Simulation summary

r2SCAN+rVV10 run on TlAcTe2 [No. 166] finished: heat of formation = -1.33 eV per atom
r²SCAN run on Mo3GaSi5 [No. 107] finished: magnetic moment per atom = 0.00 Bohr magnetons per atom
r2SCAN+rVV10 run on BaTi3Sb4 [No. 69] finished: surface energy of the most stable facet and termination = 0.33 J/m^2, electron work function for the energetically most favorable surface orientation and termination = 2.55 eV
r²SCAN run on palladium(II) selenide [No. 131] finished: heat of formation = -0.35 eV per atom
r²SCAN run on NaSr7Ir4Nb4O24 [R3], (01-12) surface finished: γ_surf = 1.50 J/m^2
r2SCAN+U run on HgMnWO6 [P312] finished: theoretical density = 8.13 g/cm3
r²SCAN run on NbSbO5 [P-1] finished: shear modulus = 82 GPa, E = 202 GPa
r2SCAN+rVV10, harmonic run on LiCa3AlAs2S2 [No. 160] finished: minimum optical phonon frequency at q = 0 (r2SCAN, imaginary given as negative) = 83 cm^-1, highest q = 0 phonon frequency from the analytic part of the r2SCAN dynamical matrix = 440 cm^-1, r2SCAN minimum phonon frequency ω_min over cell-doubling modes (< 0 if imaginary) = 43 cm^-1, largest-magnitude imaginary frequency in the r2SCAN phonon spectrum (shown as negative, 0 if none) = 0 cm^-1, upper limit of the r2SCAN phonon spectrum = 464 cm^-1, average phonon frequency ⟨ω⟩ calculated with r2SCAN = 217 cm^-1
HSE06 run on MgZnBe2Se4 [No. 7] finished: calculated VBM–CBM gap = 3.75 eV
HSE06 run on K2NiSb2 [No. 63] finished: calculated min. direct gap = 1.22 eV
PBEsol run on Mg4Rh7Ge6 [No. 229] finished: theoretical density = 8.01 g/cm3, total density of states (TDOS) at EF = 0.47 per eV per atom
r2SCAN+U (on a learned potential's structures, which DFT didn't relax again where its forces were small, with any size correction from that potential's own relaxations) run on molybdenum trioxide [No. 161], ion: O, by: vacancy, directions: 3 (remark: here with no correction for the supercell's size) finished: Em (O vacancy, 3D) = 0.46 eV